First-principles data

- B in place of Al at the 180° domain wall on (21-30) in wurtzite AlN, an IDB* with a kink every 2½ cells, whose step moves those kinks, at -2% biaxial strain across the polar axis, charge 0, one defect per 81 Å² of wall: LDA on r2SCAN+rVV10 geometries (remark: not checked against measurements) barrier for the wall to step through the defect (easier direction) 0.920 eV, barrier for the wall to step through the defect (harder direction) 0.925 eV, highest overall climb for the wall to pass the defect (easier direction) 1.496 eV, highest overall climb for the wall to pass the defect (harder direction) 1.496 eV, barrier for the same area of wall without the defect 1.209 eV
- 180° domain wall on (010) in ferroelectric orthorhombic Pca2_1 HfO2 with F substituted for O at the wall, locally Pbca boundary, tetragonal motif reversed, polar layers not offset, defect with charge +1 at (0.25, 0.25, 0.25) in the paraelectric parent cell, O site in 4-fold coordination, 53 Å² of boundary per defect, boundary motion via O ions crossing the metal-atom plane: r2SCAN+rVV10 (remark: not checked against measurements; uncorrected for its images' field, which can attract the wall) barrier for the wall to step through the defect (easier direction) 0.929 eV, barrier for the wall to step through the defect (harder direction) 0.951 eV, highest overall climb for the wall to pass the defect (easier direction) 0.966 eV, highest overall climb for the wall to pass the defect (harder direction) 0.966 eV
- 180° domain wall on (100) in ferroelectric orthorhombic Pca2_1 HfO2 with Ti substituted for Hf at the wall, wall without tetragonal-mode reversal or polar-layer shift, moving with O kept inside its cation tetrahedron, one q = 0 defect per 51 Å² of wall, located at (0, 0, 0) in the non-polar parent cell: r2SCAN+rVV10 (remark: not checked against measurements; the fixed cell favours places midway through a step; depends on the cell's width) barrier for the wall to step through the defect (easier direction) 0.357 eV, barrier for the wall to step through the defect (harder direction) 0.358 eV, highest overall climb for the wall to pass the defect (easier direction) 0.431 eV, highest overall climb for the wall to pass the defect (harder direction) 0.432 eV
- 180° domain wall on (010) in ferroelectric orthorhombic Pca2_1 Hf0.5Zr0.5O2 with Al substituted for Hf at the wall, with the tetragonal pattern kept and the polar layers in register, cations ordered in planes that alternate along c, at -2% biaxial strain across the polar axis, charge -1, defect at (0, 0, 0) of the non-polar parent's cell, one defect per 53 Å² of wall, wall moving with oxygen staying in its cation tetrahedron: LDA on r2SCAN+rVV10 geometries (remark: not checked against measurements; the periodic cell distorts the wall's potential step; a lower state, in which the wall leaves or distant rows reverse, isn't counted; corrected for a drift in the clean cell's energy; uncorrected for its images' field, which can attract the wall) barrier for the wall to step through the defect (easier direction) 0.192 eV, barrier for the wall to step through the defect (harder direction) 0.412 eV
- Al in place of Hf paired with a vacancy of O at the 180° domain wall on (010) in polar orthorhombic (Pca21) HfO2, with the tetragonal pattern reversed and the polar layers in register, which is locally Pbca, charge +1, defect at (0, 0, 0) and (0.25, -0.25, -0.25) of the non-polar parent's cell, 3-fold O site, one defect per 53 Å² of wall, wall moving with oxygen staying in its cation tetrahedron: HSE06 on r2SCAN+rVV10 geometries (remark: not checked against measurements; uncorrected for its images' field, which can attract the wall) barrier for the wall to step through the defect (easier direction) 0.802 eV, barrier for the wall to step through the defect (harder direction) 1.023 eV, highest overall climb for the wall to pass the defect (easier direction) 1.934 eV, highest overall climb for the wall to pass the defect (harder direction) 2.280 eV
- Sc in place of Ga paired with a vacancy of N at the 180° domain wall on (21-30) in wurtzite GaN, an IDB* with a kink every 2½ cells, whose step moves those kinks, charge +1, defect at (0.333, 0.667, 0) and (0.333, 0.667, -0.5) of the non-polar parent's cell, one defect per 87 Å² of wall: r2SCAN on r2SCAN+rVV10 geometries (remark: not checked against measurements; uncorrected for its images' field, which can attract the wall) barrier for the wall to step through the defect (easier direction) 0.556 eV, barrier for the wall to step through the defect (harder direction) 0.565 eV, highest overall climb for the wall to pass the defect (easier direction) 1.552 eV, highest overall climb for the wall to pass the defect (harder direction) 1.588 eV
- Sr in place of Hf paired with a vacancy of O at the 180° domain wall on (010) in polar orthorhombic (Pca21) HfO2, with the tetragonal pattern kept and the polar layers in register, charge 0, defect at (0, 0, 0) and (0.25, -0.25, 0.25) of the non-polar parent's cell, 3-fold O site, one defect per 53 Å² of wall, wall moving with oxygen staying in its cation tetrahedron: PBEsol on r2SCAN+rVV10 geometries (remark: not checked against measurements; the defect partly reverses its neighbours; the defect changes its form as the wall passes; a layer can be half reversed, so the wall's places are only nominal; an upper bound) barrier for the wall to step through the defect (easier direction) 0.059 eV, barrier for the wall to step through the defect (harder direction) 1.652 eV, highest overall climb for the wall to pass the defect (easier direction) 0.849 eV, highest overall climb for the wall to pass the defect (harder direction) 1.769 eV
- missing N atom at the 180° domain boundary on (21-30) in wurtzite-phase AlN, IDB* domain wall, kink-to-kink distance 2½ cells, step carried by the kinks already present, charge state q = +1, planar defect density of 1 per 123 Å² of wall: r2SCAN+rVV10 (remark: not checked against measurements; uncorrected for its images' field, which can attract the wall) barrier for the wall to step through the defect (easier direction) 0.902 eV, barrier for the wall to step through the defect (harder direction) 0.905 eV, highest overall climb for the wall to pass the defect (easier direction) 1.754 eV, highest overall climb for the wall to pass the defect (harder direction) 1.754 eV